Calculated properties

Compound  Space group  Case  Functional  ⟨d_NN⟩ [Å]  Mean bond length between the Cd site and its 6 nearest neighbours [Å]
Cd3Sn2SSe4  R3m  using the Sn2Ge3SSe4 cell parameters  PBEsol  2.814  2.801